Task: estimate the DFT (r2SCAN) result for an O atom (bonded to 2 In and 2 Zn; 3.20 Å from the defect) at an O vacancy (charge 0; the missing O was bonded to 4 In; nearest metals In at 1.7 Å, In at 2.4 Å, In at 2.5 Å, In at 2.8 Å and Zn at 3.7 Å) in amorphous In-Zn-O with In:Zn = 2:1 (remark: such values missed their lab check; a learned potential made the glass; includes a lasting rearrangement of the glass; the sign means little, as η is near 1).
Answer: C_Q(¹⁷O) -1.23 MHz and η_Q 0.96

Q: What does LAK on r²SCAN geometries give for an O atom (bonded to 4 Zn; 3.12 Å from the defect) at an O vacancy holding one H (charge -1; as H on metal; the missing O was bonded to 4 Zn; nearest metals Zn at 1.8 Å, Zn at 1.8 Å, Zn at 2.0 Å, Zn at 2.2 Å and Ga at 3.1 Å) in amorphous Ga-Zn-O with Ga:Zn = 1:2 (remark: such values missed their lab check; a learned potential made the glass; it may ionize in a larger cell; metals trap two of the electrons, and in HSE06 such forms are almost never as stable as charge +1)?
A: The C_Q(¹⁷O) is 1.79 MHz.